Compound	System	Method	Remark	Mean internuclear distance r of the bonds taking part in the stretch [Å]
amorphous SiO2 with 4.1 OH per nm²	band of the Si-O stretch of OH bonded to Si (mixed with the motion of the slab's own bonds; the lower in wavenumber of 2 such; 4 modes per cell) at the reacting site before the step O-H* + Hf(NEtMe)4 → O-Hf(NEtMe)3* + HNEtMe, 1.5 nm² cell	rev-vdW-DF2	one small patch, and a learned potential made the glass	1.635